At the HSE level, Ti on Hf's site near the interface of monoclinic HfO2(001) on amorphous SiO2 (d = 0.8 Å from interface 2 into the monoclinic HfO2 layer, site with 7 O nearest neighbours) (remark: one site in one model; shallow levels aren't counted) shows a thermodynamically stable charge state at EF = E_VBM of monoclinic HfO2 of 0.00 e and a defect charge state favoured when the Fermi level sits at the conduction-band minimum of m-HfO2 of -1 e.